{"formula": "PS5Cl", "sg": "P1", "xc": "r2SCAN with spin–orbit coupling", "magnitude of the valence-band spin splitting [meV]": 0.00, "spin-splitting energy ΔE (CB) [meV]": 7}
{"formula": "Ag3PS3", "sg": "R3c", "xc": "r2SCAN with spin–orbit coupling", "magnitude of the valence-band spin splitting [meV]": 0.00, "spin-splitting energy ΔE (CB) [meV]": 0.00, "coefficient α of the linear-in-k spin splitting in the conduction band [eV Å]": 0.06}